Task: estimate the r2SCAN ΔSCF on r2SCAN+rVV10 geometries result for a surface Co atom (bonded to 9 Co, and to C of the adsorbate; level with the adsorbate-free surface's top heavy atom; one of 8 alike) beside the adsorbed product of the step AlMe* → Al* + Me* (earlier: AlMe3 monomer dissociates at its bond to Me, then the fragment gives Me to the face) on pristine Co(0001) (adsorption density 1.19 nm⁻²) (remark: its lab check passed, but had no case like this; the product may have lower forms; about the mean of a spin-split line).
Answer: core-level Co 2p3/2 binding-energy shift (relative to the substrate's own line) -0.06 eV, initial-state part of the Co 2p3/2 shift (relative to the substrate's own line) -0.07 eV and final-state (screening) part of the Co 2p3/2 shift (relative to the substrate's own line) 0.01 eV